DFT results

LiMoNaSe₄ (I4̄)
functional: r²SCAN+D3(BJ)
remark: doubtful: it relaxed to a cell whose proportions differ from the given one's by over 8%
average high-frequency dielectric constant: 4.698
orientationally averaged refractive index in the long-wavelength limit: 2.168

Mg2CdZnS4 (I-42m)
functional: DFT-HSE06
remark: without LO-TO splitting
highest phonon wavenumber at q = 0 (without LO–TO splitting): 343 cm-1

K2AuBrCl3 (Amm2)
functional: optB88-vdW
remark: doubtful: a missing or small moment may come from starting with too little spin, or none
electronic DOS in a window of about ±0.4 eV centered on the Fermi energy: 0.324 states/eV per atom

ordered NbW₀.₅Mo₀.₅ (P4/mmm)
functional: DFT-PBEsol
mean atomic volume: 16.4 A^3/atom